DFT results

B2GP-PLYP-D3(BJ)//ωB97X-D3(BJ) run on gas-phase reaction e + BH₃(OH₂) → H₂O⁺ + BH₃ + 2e (remark: not checked against measurements) finished: thermochemical threshold at 0 K = 12.88 eV
HISS run on quartz (silicon(IV) oxide) (P3₂21), H-Hf pair (Hᵢ–Hf_Si), μ_tot(q = 0) = 1 μB, μ_tot(q = -1) = 0 μB, q = 0 in a metastable atomic configuration (remark: one charge is never the lowest (negative U); one vibration describes it poorly; such barriers missed their lab check, and real ones can be far lower) finished: classical electron-capture energy barrier from the crossing of the configuration-coordinate curves, initial charge 0 = 0.26 eV, Marcus activation energy for electron capture by the defect in charge state 0 = 0.18 eV, classical barrier to hole trapping by the defect in charge state -1, from configuration-coordinate curves = 2.19 eV, ΔEb for h⁺ capture (Marcus), initial charge state -1 = 0.32 eV
B2GP-PLYP-D3(BJ)//ωB97X-D3(BJ) run on gaseous MoHF5, name: pentafluorohydridomolybdenum (remark: not checked against measurements) finished: first vertical ionization energy = 12.67 eV, adiabatic ionization energy (AIE) including structural rearrangement of the cation = 7.96 eV, electron affinity at the fixed neutral geometry = 2.90 eV, adiabatic electron affinity (EA_a) = 3.69 eV, VDE (anion) = 4.21 eV
rev-vdW-DF2 run on SiH3SiH adsorbed on Si-terminated C49-TiSi2(021) (axes a < c < b) finished: net atoms-in-molecules (AIM) charge of the adsorbate = -0.45 e, work-function difference between the surface with and without the adsorbate, one adsorbate per 1.36 nm² = -0.17 eV, highest unscaled harmonic adsorbate frequency ω_max = 2090 cm^-1